crystal  space group  case  functional  remark  result
Ni<sub>3</sub>Fe(100)  Pmmn, no. 59  d<sub>slab</sub> = 4.1 Å  PBE  -  work function φ 4.9 eV
Al<sub>3</sub>PAs<sub>2</sub>  P3m1, no. 156  neutral As vacancy defect (site 1 of 2), 54-atom host supercell  LDA  doubtful: the moment doesn't fit the electron count, so bands are partly filled on this k-mesh  total spin magnetic moment of the cell 0.772 Bohr magnetons; highest spin magnetic moment among all atomic sites 0.045 Bohr magnetons
Ga6Te3SeS2  -  sheet  HSE06  doubtful  E<sub>vac</sub> − E<sub>VBM</sub> 5.4 eV
ordered Sc<sub>0.5</sub>In<sub>0.5</sub>N(10-10)  R-3m, no. 166  d<sub>slab</sub> = 3.8 Å  LDA  -  E<sub>vac</sub> − E<sub>VBM</sub> 4.5 eV